Computed values

When La₈Fe₂Co [#2] is calculated with r2SCAN, the magnetic moment is 0.00 μB/atom.

We ran r2SCAN on SrMg₂In₃ [#194] and found that its resistivity times mean free path along worst axis is 33.9 ×10⁻¹⁶ Ω m².

When Cs₂TlSc₃F₁₂ [#166] is calculated with r2SCAN, the distance to the next valence band is 1.57 eV.

When Pd₈SbTe₂ [#12] is calculated with r2SCAN, the plasma frequency is 3.41 eV, the rms Fermi velocity is 4.44 ×10⁵ m/s, the resistivity times mean free path is 20.0 ×10⁻¹⁶ Ω m², the lowest plasma frequency is 2.85 eV, the highest plasma frequency is 3.68 eV and the resistivity times mean free path along best axis is 16.4 ×10⁻¹⁶ Ω m².